lutetium oxide Lu₄O (#221)
functional: DFT-PBEsol
average volume per atom: 21.0 Å³/atom

Nb-Au-Al compound NbAuAl₂ (#123), -2% equibiaxial strain in (100)
functional: PET-OMat-S (machine-learned potential)
average volume per atom: 16.1 Å³/atom

magnesium nickel phosphide MgNiP (#187)
functional: DFT-r2SCAN
average volume per atom: 14.7 Å³/atom

hexagonal Mn₃Ge (#194), +2.4% equibiaxial strain in (0001)
functional: DFT-r2SCAN
average volume per atom: 14.7 Å³/atom